DFT results

With r2SCAN, we obtain for the Ag_Hf defect in HfZrO₄ (hafnium zirconium oxide) [Pc] (net spin 2 μB at charge +1 and 1 μB at charge 0, in a metastable form at charge 0) (remark: the same atoms are lower as another defect; the spin is unsure; one charge would lose its carrier to a band; the host also self-traps holes; such energies were too low in their lab check) a vertical photoionisation energy for hole release from charge state +1 of 0.72 eV.

Calculations on an isolated W adatom at the A step of stepped Rh(111) (square microfacet) with r2SCAN+rVV10 (remark: the adatom is metastable, as it's lower once it enters or rearranges the surface; the slab's magnetism may be an artefact) yield an adatom energy at the step bottom relative to the terrace of -1.374 eV.

With r2SCAN with half a core hole, we obtain for an O atom (neighbours Ga at 1.83 Å (which has 4 O), Zn at 1.95 Å (4 O), Zn at 2.04 Å (4 O), Zn at 2.10 Å (5 O)) in amorphous Ga-Zn oxide (Ga:Zn = 1:5) (defect-free, quenched sample 2, 1 eV broadening, energy scale calibrated to ZnO's measured peak) (remark: such values missed their lab check; a learned potential made the glass) an onset energy of the oxygen K-edge NEXAFS spectrum at the 0.25 Mb level of 532.23 eV, an O K-edge XAS centroid (528–548 eV) of 539.40 eV, an O K-edge XAS peak position (1st of 5 peaks) of 535.4 eV, a position of the 2nd of 5 oxygen K-edge absorption peaks of 537.0 eV, an O K-edge XAS peak energy E_peak (3rd of 5) of 538.3 eV and a 4th peak energy in O K-XANES (of 5 peaks) of 542.5 eV.

With HSE06-D3(BJ)//r2SCAN+rVV10, we obtain for the reaction Si (adatom) + In (top layer) → Si (top layer) + In (adatom) (incorporation of an adatom) on bare InAs(110) (1.57 nm² cell) (remark: not checked against measurements) an incorporation energy (negative if favorable) of -1.04 eV.

Calculations on HF* on CsCl-structured RuSi(110), Ru/Si-terminated, precovered with 14.4 F nm⁻² (0.97 nm² cell) with optB88-vdW//rev-vdW-DF2 (remark: the same calculation in rev-vdW-DF2 missed its lab check on clean surfaces; the surface itself rearranges; the layer rearranges into a lower form than its reference; an adsorbed state may be short-lived; the layer has a lower arrangement that the search missed; the search may have missed a lower arrangement of the layer; may include a further rebuilding of the surface; the layer is metastable; it binds differently on the clean surface) yield an adsorption energy relative to that on the clean surface (positive = destabilized) of -0.13 eV.

With HSE06 ΔSCF on r2SCAN+rVV10 geometries, we obtain for a B atom (bonded to 3 Cl, and to O of the surface) of intact adsorbed BCl3 on monoclinic HfO₂ with a fluorinated (001) face carrying bridging fluorine at an areal density of 7.6 nm⁻² (coverage 0.95 per nm²) (remark: its lab check passed, but had no case like this; one of several forms of this termination; the surface is metastable, as it has a lower form; partly dissociated, with a bond stretched by over 18%) an EB(B 1s) (adsorbate-free surface E_vac = 0, calibrated to one experimental line) of 198.20 eV.

Calculations on Ga_Ge–Va_O in rutile GeO₂ [P4₂/mnm] (in its lowest form at each charge) with r2SCAN (remark: its two charges lie on unlike sites or axes; not checked against measurements) yield a (+1/−1) thermodynamic transition level above the valence band edge of 2.01 eV, a d(ET − EV)/dp, +1/-1 level of 1 meV/GPa and a rate of change with pressure of EC − ET for the (+1/-1) level of 50 meV/GPa.

With r2SCAN+rVV10, we obtain for tetragonal (P4mm) PbZr₀.₅Ti₀.₅O₃(001) sandwiched between short-circuited Ni(001) electrodes (17 cation planes thick, ending in (Zr,Ti)O2, ordered alloy, fcc Ni strained to fit the film, abrupt single-domain model, planes counted from the interface that the polarization points away from) (remark: not checked against measurements) an out-of-plane component of the cation–anion relative polar displacement for cation layer 13 of 0.30 Å, an out-of-plane component of the cation–anion relative polar displacement for cation layer 14 of 0.39 Å, an out-of-plane component of the cation–anion relative polar displacement for cation layer 15 of 0.30 Å, an out-of-plane component of the cation–anion relative polar displacement for cation layer 16 of 0.29 Å and an out-of-plane component of the cation–anion relative polar displacement for cation layer 17 of 0.21 Å.